Calculated properties

r²SCAN + a Boltzmann size-effect model run on WAlB [#63], single-crystalline, (001) top surface, in-plane current with I ⟂ [100], specularity parameter p = 0 at all surfaces (remark: not checked against measurements; its bulk resistivity comes from a calculation that missed its lab check) finished: thin-film resistivity at 295 K (5 nm thick) = 114 μΩ cm, thin-film resistivity at 295 K (10 nm thick) = 85.8 μΩ cm, thin-film resistivity at 295 K (20 nm thick) = 70.8 μΩ cm
PBEsol + a Boltzmann size-effect model run on Pt2CuIn [#123], Fuchs–Sondheimer p = 0, no grain-boundary scattering, averaged over orientations (remark: not checked against measurements; its bulk resistivity comes from a calculation that missed its lab check) finished: thin-film resistivity at 295 K (5 nm thick) = 22.1 μΩ cm, thin-film resistivity at 295 K (10 nm thick) = 15.4 μΩ cm, thin-film resistivity at 295 K (20 nm thick) = 11.6 μΩ cm, thin-film resistivity at 295 K (50 nm thick) = 9.19 μΩ cm
PBEsol + a Boltzmann size-effect model run on rock-salt SnP [#225], Fuchs–Sondheimer p = 0, no grain-boundary scattering, averaged over orientations (remark: not checked against measurements; its bulk resistivity comes from a calculation that missed its lab check) finished: thin-film resistivity at 295 K (5 nm thick) = 16.1 μΩ cm, thin-film resistivity at 295 K (10 nm thick) = 11.5 μΩ cm, thin-film resistivity at 295 K (20 nm thick) = 9.11 μΩ cm, thin-film resistivity at 295 K (50 nm thick) = 7.69 μΩ cm
r²SCAN + a Boltzmann size-effect model run on Ti2SnC MAX phase [P63/mmc], (0001) top surface, current along [11-20], single crystal with fully diffuse surfaces (remark: not checked against measurements; its bulk resistivity comes from a calculation that missed its lab check) finished: thin-film resistivity at 295 K (5 nm thick) = 15.3 μΩ cm, thin-film resistivity at 295 K (10 nm thick) = 13.2 μΩ cm, thin-film resistivity at 295 K (20 nm thick) = 12.0 μΩ cm
r²SCAN + a Boltzmann size-effect model run on LuRu [#221], (110) single crystal, transport along [001], fully diffuse surface scattering (p = 0) (remark: not checked against measurements; its bulk resistivity comes from a calculation that missed its lab check) finished: thin-film resistivity at 295 K (5 nm thick) = 12.3 μΩ cm, thin-film resistivity at 295 K (10 nm thick) = 9.60 μΩ cm, thin-film resistivity at 295 K (20 nm thick) = 8.22 μΩ cm
r²SCAN + a Boltzmann size-effect model run on V3PN [Cmcm], (010) top surface, current along [100], single crystal with fully diffuse surfaces (remark: not checked against measurements; its bulk resistivity comes from a calculation that missed its lab check; the mean free path is too short for Boltzmann transport to be reliable) finished: thin-film resistivity at 295 K (5 nm thick) = 67.9 μΩ cm, thin-film resistivity at 295 K (10 nm thick) = 62.5 μΩ cm, thin-film resistivity at 295 K (20 nm thick) = 59.9 μΩ cm
r²SCAN + a Boltzmann size-effect model run on Rh2P [#225], Fuchs–Sondheimer p = 0, no grain-boundary scattering, averaged over orientations (remark: not checked against measurements; its bulk resistivity comes from a calculation that missed its lab check) finished: thin-film resistivity at 295 K (5 nm thick) = 11.9 μΩ cm, thin-film resistivity at 295 K (10 nm thick) = 8.21 μΩ cm, thin-film resistivity at 295 K (20 nm thick) = 6.10 μΩ cm, thin-film resistivity at 295 K (50 nm thick) = 4.72 μΩ cm
r²SCAN + spin-orbit coupling + a Boltzmann size-effect model run on L12 NbZn3 [Pm-3m], averaged over orientations, single crystal with fully diffuse surfaces (remark: not checked against measurements; its bulk resistivity comes from a calculation that missed its lab check) finished: thin-film resistivity at 295 K (5 nm thick) = 25.6 μΩ cm, thin-film resistivity at 295 K (10 nm thick) = 18.8 μΩ cm, thin-film resistivity at 295 K (20 nm thick) = 15.1 μΩ cm, thin-film resistivity at 295 K (50 nm thick) = 12.9 μΩ cm
r²SCAN + a Boltzmann size-effect model run on ZrMo2 Laves phase, (111) single crystal, transport along [10-1], fully diffuse surface scattering (p = 0) (remark: not checked against measurements; its bulk resistivity comes from a calculation that missed its lab check) finished: thin-film resistivity at 295 K (5 nm thick) = 22.4 μΩ cm, thin-film resistivity at 295 K (10 nm thick) = 17.9 μΩ cm, thin-film resistivity at 295 K (20 nm thick) = 15.4 μΩ cm
RPBE + a Boltzmann size-effect model run on YAu2Si2 [#139], Fuchs–Sondheimer p = 0, no grain-boundary scattering, averaged over orientations (remark: not checked against measurements; its bulk resistivity comes from a calculation that missed its lab check) finished: thin-film resistivity at 295 K (5 nm thick) = 35.5 μΩ cm, thin-film resistivity at 295 K (10 nm thick) = 27.4 μΩ cm, thin-film resistivity at 295 K (20 nm thick) = 23.1 μΩ cm, thin-film resistivity at 295 K (50 nm thick) = 20.5 μΩ cm
r²SCAN + a Boltzmann size-effect model run on Au3Cd [Pm-3m], (110) top surface, current in that plane and perpendicular to [001], single crystal with fully diffuse surfaces (remark: not checked against measurements; its bulk resistivity comes from a calculation that missed its lab check) finished: thin-film resistivity at 295 K (5 nm thick) = 16.6 μΩ cm, thin-film resistivity at 295 K (10 nm thick) = 11.3 μΩ cm, thin-film resistivity at 295 K (20 nm thick) = 8.61 μΩ cm
r²SCAN + a Boltzmann size-effect model run on L12 Al3Sc, single-crystalline, (111) top surface, in-plane current with I ⟂ [10-1], specularity parameter p = 0 at all surfaces (remark: not checked against measurements; its bulk resistivity comes from a calculation that missed its lab check) finished: thin-film resistivity at 295 K (5 nm thick) = 14.4 μΩ cm, thin-film resistivity at 295 K (10 nm thick) = 10.8 μΩ cm, thin-film resistivity at 295 K (20 nm thick) = 8.61 μΩ cm
r²SCAN + a Boltzmann size-effect model run on LuSi [#63], (011) single crystal, transport along [100], fully diffuse surface scattering (p = 0) (remark: not checked against measurements; its bulk resistivity comes from a calculation that missed its lab check) finished: thin-film resistivity at 295 K (5 nm thick) = 123 μΩ cm, thin-film resistivity at 295 K (10 nm thick) = 87.4 μΩ cm, thin-film resistivity at 295 K (20 nm thick) = 69.0 μΩ cm
r²SCAN + a Boltzmann size-effect model run on L11 PtCu [#166], (10-11) single crystal, transport along [-12-10], fully diffuse surface scattering (p = 0) (remark: not checked against measurements; its bulk resistivity comes from a calculation that missed its lab check) finished: thin-film resistivity at 295 K (5 nm thick) = 7.77 μΩ cm, thin-film resistivity at 295 K (10 nm thick) = 5.72 μΩ cm, thin-film resistivity at 295 K (20 nm thick) = 4.46 μΩ cm
PBEsol + a Boltzmann size-effect model run on δ-HfN, Fuchs–Sondheimer p = 0, no grain-boundary scattering, averaged over orientations (remark: not checked against measurements; its bulk resistivity comes from a calculation that missed its lab check) finished: thin-film resistivity at 295 K (5 nm thick) = 17.1 μΩ cm, thin-film resistivity at 295 K (10 nm thick) = 13.8 μΩ cm, thin-film resistivity at 295 K (20 nm thick) = 12.2 μΩ cm, thin-film resistivity at 295 K (50 nm thick) = 11.3 μΩ cm
RPBE + a Boltzmann size-effect model run on tetra-auricupride (CuAu), (100) single crystal, transport along [010], fully diffuse surface scattering (p = 0) (remark: not checked against measurements; its bulk resistivity comes from a calculation that missed its lab check; the lattice has imaginary phonons at 295 K in one or more functionals) finished: thin-film resistivity at 295 K (5 nm thick) = 12.7 μΩ cm, thin-film resistivity at 295 K (10 nm thick) = 8.29 μΩ cm, thin-film resistivity at 295 K (20 nm thick) = 5.84 μΩ cm